Compound	System	Functional	Remark	Result
single H2 molecule in an interstitial position in low-density (5.24 g/cm³) amorphous InGaZnO4	averaged over void-adjacent sites	DD-PBE0	a learned potential made the glass; not checked against measurements	lowest single-step barrier for H2 → M–H + OH (q = 0) 0.55 eV; minimum E_a for one intersite jump of H2 (q = 0) 0.90 eV
H-occupied O vacancy in amorphous Ga-Zn oxide with Ga:Zn = 2:1	mean over 12 sites with 2×Ga + 1×Zn around each	HSE06	a learned potential made the glass; not checked against measurements	lowest single-hop barrier from metal-bound H to hydroxyl, charge state +1 1.38 eV
vacant O site in amorphous In–Ga oxide (In:Ga = 1:5)	avg. over sites	DD-PBE0	a learned potential made the glass; not checked against measurements; only 12 of 32 sites gave a value; in r2SCAN it would probably ionise first at most sites; a larger cell would probably lower r2SCAN's barrier at most sites	minimum single-hop barrier for vacancy migration, q = 0 2.20 eV
V_O in amorphous In-Ga-Zn-O (In:Ga:Zn = 1:3:2 at. ratio)	avg. over sites	HSE06 (relaxed in HSE06)	a learned potential made the glass; not checked against measurements	minimum single-hop barrier for vacancy migration, q = +2 0.64 eV